DFT results

| crystal | symmetry | method | remark | formation energy [eV/atom] |
|---|---|---|---|---|
| HfPdTe4 | P2/m, monoclinic | DFT (PBEsol) | doubtful: it includes the strain energy of another functional's geometry | -0.5 |
| ordered LiTa0.5Nb0.5PCl | P-6m2, hexagonal | DFT (PBEsol) | - | -0.7 |